Br8Ca3Cu2 (C2/m) by r²SCAN+rVV10 shifted to the HSE06 gap -> direct optical absorption onset E_onset at 1 μm⁻¹ 4.16 eV, calculated onset–gap separation (E_onset − E_gap) 0.07 eV, direct optical absorption onset E_onset at 10 μm⁻¹ 4.59 eV, absorption coefficient at 589 nm from direct transitions 0.00 per μm, ideal solar conversion efficiency of a 0.5 micron thick PV cell without phonon-assisted absorption 0.0 %
GaO4SiTl (P63) by r²SCAN shifted to the HSE06 gap -> direct optical absorption onset E_onset at 1 μm⁻¹ 5.39 eV, calculated onset–gap separation (E_onset − E_gap) 0.02 eV, direct optical absorption onset E_onset at 10 μm⁻¹ 5.47 eV, absorption coefficient at 589 nm from direct transitions 0.00 per μm, ideal solar conversion efficiency of a 0.5 micron thick PV cell without phonon-assisted absorption 0.0 %